{"formula": "S substituting for Co at the Σ5 (310)[001] symmetric tilt grain boundary in fluorite CoSi2", "case": "one solute atom per 0.89 nm²", "xc": "RPBE", "remark": "not checked against measurements; a lower, rearranged form isn't counted", "segregation energy from a substitutional site in bulk CoSi2 (negative if bound) (most stable site) [eV]": -0.33}